Simulation summary

| compound | case | theory | result |
|---|---|---|---|
| gaseous SiCl3(OSiMe3) | name: trichloro(trimethylsiloxy)silane | ωB97X-D3(BJ) | shortest Si–Cl bond length (central atom to ligand) 2.022 Å; longest center-to-ligand Si–Cl distance 2.034 Å; distance from the silicon centre to a ligand oxygen atom 1.592 Å; smallest Cl-Si-Cl angle (at the central atom) 108 degrees; largest Cl-Si-Cl angle (at the central atom) 109 degrees; smallest Cl-Si-O angle (at the central atom) 110 degrees |
| gaseous SiCl3(NH2) | - | PBE0-D3(BJ) | d_min(Si-Cl), central atom to ligand 2.032 Å; maximum Si-Cl distance between the central atom and its ligands 2.043 Å; central-atom-to-ligand Si-N distance 1.683 Å; intrinsic atomic orbital charge on the central Si 1.26 e; Bader charge of the central Si atom 3.02 e |
| gaseous SiCl2(OH)2⁻ | doublet, anion of: dichlorodihydroxysilane | ωB97X-D3(BJ) | shortest Si–Cl bond length (central atom to ligand) 2.178 Å; longest center-to-ligand Si–Cl distance 2.501 Å; distance from the silicon centre to a ligand oxygen atom 1.671 Å; Cl–Si–Cl interatomic angle 168 °; smallest Cl–Si–O valence angle 89 °; largest ∠Cl–Si–O 97 ° |
| gaseous SiCl3(OSiMe3)⁺ | doublet, cation of: trichloro(trimethylsiloxy)silane | ωB97X-D3(BJ) | shortest Si–Cl bond length (central atom to ligand) 1.992 Å; longest center-to-ligand Si–Cl distance 2.021 Å; distance from the silicon centre to a ligand oxygen atom 1.650 Å; smallest Cl-Si-Cl angle (at the central atom) 110 degrees; largest Cl-Si-Cl angle (at the central atom) 113 degrees; smallest Cl-Si-O angle (at the central atom) 107 degrees |
| gaseous SiCl2(PH3)⁻ | doublet, in loosely held pieces, anion of: dichloro(phosphine)silicon | ωB97X-D3(BJ) | d_min(Si–Cl) 2.207 Å; internuclear separation R(Si–P) 3.532 Å |
| gaseous SiCl2(OtBu) | name: (tert-butoxo)dichlorosilicon | ωB97X-D3(BJ) | shortest Si–Cl bond length (central atom to ligand) 2.047 Å; longest center-to-ligand Si–Cl distance 2.067 Å; internuclear separation R(Si–O) 1.618 Å; Cl–Si–Cl interatomic angle 108 °; smallest Cl–Si–O valence angle 106 °; largest ∠Cl–Si–O 112 ° |